First-principles data

compound & symmetry & case & theory & remark & result \\
\hline
antifluorite dicalcium stannide & - & (111) facet, 8.6-Å-thick slab & HSE06 & - & electron affinity χ 1.9 eV \\
SrLa2 & I4/mmm & - & AM05 & - & density of states within about 0.2 eV of the Fermi energy 1.141 states/eV per atom; average Fermi velocity 3.001 10⁵ m/s; Voigt–Reuss–Hill shear modulus 12.34 GPa; E_VRH 31.27 GPa; C11 48.01 GPa; C12 -1.54 GPa \\
LuH₂Br & R3̄m, #166 & 2D sheet, 2 layers thick & r2SCAN+D4+SOC & - & electron affinity χ 3.0 eV \\
Mo₂SSeTe₂ & P1, #1 & P atom occupying a Se lattice site (PSe), 1 out of 6 & r2SCAN & doubtful & total magnetic moment per cell 0.500 Bohr magnetons; largest atomic spin magnetic moment 0.055 Bohr magnetons \\
CaScTiPt₂ intermetallic & I4̄m2, #119 & - & PBEsol & - & density of states within about 0.4 eV of the Fermi energy 0.769 states/eV per atom \\
Sc₄Ir₂Rh intermetallic & R3̄m, #166 & - & PBEsol & - & lowest ω_opt(Γ) (< 0 if imaginary) 85.73 cm⁻¹ \\
vanadium platinum sulfide VPtS₄ & C2/m, #12 & 2D sheet, 2 layers thick & LDA & - & WF 6.0 eV \\
BaLa₃ intermetallic & P4/mmm, #123 & (110) facet, 7.9-Å-thick slab & PBEsol & - & E_surf 0.6 J/m² \\
K2SrZn2Se4 & C2/m & - & HSE03 & - & theoretical E_gap 2.3 eV \\
H₆InGaN₂F₆ & Cm, #8 & - & SevenNet-l3i5 (machine-learned potential) & - & V/N 11 Å^3/atom \\
Y₃Co₂ intermetallic & P3̄m1, #164 & (101̄1) facet, 9.8-Å-thick slab & PET-OMat-S (machine-learned potential) & - & E_surf 0.9 J/m² \\
MoW₃S₅Te₃ & P3m1, #156 & neutral vacancy on the S sublattice (VS) (site 1 of 5), simulation box of 36 atoms & LDA & - & total magnetic moment per cell 0.003 Bohr magnetons; largest atomic spin magnetic moment 0.001 Bohr magnetons \\
vanadium molybdenum carbide VMo₂C₂ & R3̄m, #166 & - & r2SCAN & - & a 2.971 Å; length of lattice vector c 21.63 Å; ρ_calc 8.041 g/cm³; average nearest-neighbor distance ⟨d_NN⟩ 2.095 Å; minimum distance between any two atoms 2.095 Å \\
ZrSHCl & R3m & sheet, 2 layers & HSE06+D3 & - & electron effective mass m* 2.69 mₑ \\
caesium uranate & I4/mmm, #139 & (100) facet, 10.9-Å-thick slab & PBEsol+U & - & E_surf 0.5 J/m² \\
Al₂Ti₈C₃N₃ & P3̄m1, #164 & Ga atom occupying an Al lattice site (GaAl), x_Ga = 12.5% & r2SCAN+SOC & - & density of states within about 0.4 eV of the Fermi energy 0.312 states/eV per atom \\
AlIn₂PAs₂ & P3̄m1, #164 & (101̄0) facet, 13.4-Å-thick slab & rev-vdW-DF2 & - & density of states within about 0.2 eV of the Fermi energy 0.272 states/eV per atom \\
AuI & Cmme & S substituting for I, 1 in 16 & r2SCAN+D3(BJ) & - & a 5.803 Å; b lattice parameter 6.196 Å; length of lattice vector c 7.147 Å; doped-site bond distance d_avg, averaged over the 2 nearest neighbours 2.282 Å; change in average atomic volume -1.434 % \\
calcium indium bromide CaInBr₃ & - & slab cut parallel to the (010) plane, ~14 Å thick & HISS+SOC & - & theoretical smallest valence-to-conduction band gap at the same k-point 3.922 eV \\
Ga2BAs2Sb & Imm2 & (100) surface, 7.8 Å film & LDA & - & VBM depth below vacuum 5.2 eV \\
CaZn2Al2 & P4/nmm & (110) surface, 4.1 Å film & HSE06 & - & density of states within about 0.2 eV of the Fermi energy 0.389 states/eV per atom \\
AISe & R3̄m, #166 & Ru atom occupying an Ag lattice site (RuAg), 1 out of 13 & HSE06 & - & theoretical occupied-unoccupied gap 0.000 eV \\
niobium sulfide Nb₃S₄ & P6₃/m, #176 & Rh atom occupying a Nb lattice site (RhNb), 1 out of 12 & r2SCAN & - & substitutional energy 2.3 eV \\
magnesium mercury selenide MgHg₂Se₃ & Cm, #8 & - & PBEsol & - & Θ_D (elastic) 160.7 K \\
BaCu2O2 & I41/amd & Hg substituting for Cu, 1 in 12 & r2SCAN+rVV10 & - & total magnetic moment per cell 1 Bohr magnetons; largest atomic spin magnetic moment 0.192 Bohr magnetons \\
ScNi & - & (110) film, about 9 Å thick, with Pt for the outermost Ni & vdW-DF-C09 & - & density of states within about 0.2 eV of the Fermi energy 0.642 states/eV per atom \\
ScMnGe & P31m & - & r2SCAN+rVV10 & - & density of states within about 0.4 eV of the Fermi energy 0.639 states/eV per atom; spin polarization around the Fermi energy -34.06 %; largest atomic spin magnetic moment 3.785 Bohr magnetons \\
HfTiMoNi intermetallic & P4mm, #99 & (110) facet, 6.7-Å-thick slab & HISS+SOC & - & density of states within about 0.2 eV of the Fermi energy 0.619 states/eV per atom \\
TaV2Ge6 & C222 & - & HSE06 & - & density of states within about 0.2 eV of the Fermi energy 0.383 states/eV per atom \\
magnesium zinc hafnium oxide MgZnHfO₄ & Imma, #74 & neutral Mg-on-Hf antisite defect (MgHf), simulation box of 28 atoms & r2SCAN & - & mean outward NN displacement Δr around the defect 0.020 Å; maximum change in position of a host atom 0.093 Å \\
FeCu₂Al₄ intermetallic & I4/mmm, #139 & (101) facet, 3.8-Å-thick slab & r2SCAN & - & density of states within about 0.2 eV of the Fermi energy 0.493 states/eV per atom \\
lanthanum chromium sulfide LaCrS₃ & Pnma, #62 & P atom occupying a S lattice site (PS) (next to 2 Cr), 1 out of 24 & WC & doubtful: it includes the strain energy of another functional's geometry & substitutional energy 1.9 eV \\